Computed values

1. crystalline Si3Ge (P-4m2) with 3.8×10²⁰ cm⁻³ of Bi impurities at 3.12% Ge-site occupancy, chemically ordered alloy, periodic neutral impurities, r2SCAN lattice of the undoped host, spin-orbit coupling neglected: TASK on r²SCAN geometries (remark: the same calculation in HSE06 missed its lab check) rigid-band conductivity effective mass of the pure host at the same free-electron density 0.433 m_0, unscreened plasma energy Ep for an equal density of conduction electrons in the frozen band structure of the undoped crystal 1.10 eV
2. Se vacancy with added 2 H near the interface of amorphous Al2O3 on monolayer WSe2, distance to interface 1 = 1.6 Å, in 1L-WSe2: HISS (remark: one site in one model; includes a wider rearrangement of the stack; not checked against measurements) energy required to remove 2 H as free atoms, with the charge staying at 0 5.19 eV, energy required to remove 2 H as free atoms, with the charge staying at -1 5.26 eV, energy required to remove 2 H as free atoms, with the charge staying at -2 5.70 eV, binding energy (positive if bound) relative to 2 free H atoms (Fermi level at the VBM of monolayer WSe2) 6.79 eV, binding energy (positive if bound) relative to 2 free H atoms (Fermi level at mid-gap of monolayer WSe2) 5.62 eV, binding energy (positive if bound) relative to 2 free H atoms (Fermi level at the CBM of monolayer WSe2) 5.59 eV
3. antipolar orthorhombic (Pbca) Hf0.5Zr0.5O2 with Mg on 6.25% of the cation sites and Ta on 12.5% of the cation sites, stress-free, one quasi-random Hf13Zr13Ta4Mg2O64 cell: r²SCAN (remark: not checked against measurements) smallest pseudocubic lattice constant 5.000 Å, intermediate axis length of the pseudocubic unit cell 5.059 Å, largest of the three pseudocubic cell lengths 5.224 Å
4. In1 P1, pair made of a phosphorus antisite on the indium site and an indium-site vacancy (P_In–V_In), charge 0, spin 1/2, about Cs symmetry, nucleus: In with 4 P at 2.51 to 2.73 Å, 6.27 Å from the atom with the most spin, mean of 2 alike: r²SCAN on HSE06 geometries (remark: a lower, rearranged state exists) spin-up minus spin-down electron count in the atom's Voronoi cell 0.008 electrons
5. hydroxylated monoclinic HfO2(-111), with 2.3 terminal OH and 2.3 bridging OH per nm², Al atom (bonded to C and 2 Cl, and to 2 O of the surface) of intact adsorbed AlMeCl2, coverage 0.76 per nm²: PBEsol ΔSCF on r²SCAN+rVV10 geometries (remark: its lab check passed, but had no case like this; its calibration, in a metal, may not carry over; a bond of the surface opens) binding energy Eb of the aluminum 2p3/2 level with respect to the vacuum level of the surface without adsorbates (calibrated to one measured line) 78.81 eV
6. Ir(cod)(Cp)* → Ir(cyclo-CCHCHCHCH)(cod)* + H* step on Ir(211), cod: 1,5-cyclooctadiene: r²SCAN+rVV10//rev-vdW-DF2 (remark: the same calculation in rev-vdW-DF2 missed its lab check; an adsorbate's ring lies on the surface, and has nearly left its metal; the barrier may be far too high, as the path may not begin at the reactant's lowest pose; DFT didn't follow the whole path) barrier height from the adsorbed reactant to the transition state 1.17 eV
7. a-In–Ga–Zn–O with cation ratio In:Ga:Zn = 3:1:2, O atom (bonded to 3 In and 1 Zn; 3.16 Å from the defect) at an O vacancy holding two H (charge 0; as two H on metals; the missing O was bonded to 4 In; nearest metals In at 2.1 Å, In at 2.2 Å, In at 2.5 Å, In at 2.5 Å and Ga at 3.6 Å): LAK on r²SCAN geometries (remark: such values missed their lab check; a learned potential made the glass) ¹⁷O quadrupolar coupling constant C_Q -2.16 MHz
8. cubic Ga1 P1 in F-43m, As-on-Ga substitution at the P-core perfect 60° dislocation, Burgers vector 1/2⟨110⟩, line along ⟨110⟩, glide plane (111), core structure: glide set, with a 5/7 ring and a single period, one defect per 15.4 Å of line: HSE06 on r²SCAN geometries (remark: the same calculation in r2SCAN missed its lab check in Si) Eb to the dislocation (Eb > 0 attractive), EF at midgap, q_core = 0, q_bulk = +1 1.22 eV, defect–dislocation binding energy for q = +2, positive for attraction 1.37 eV, defect–dislocation binding energy for q = 0, positive for attraction 1.29 eV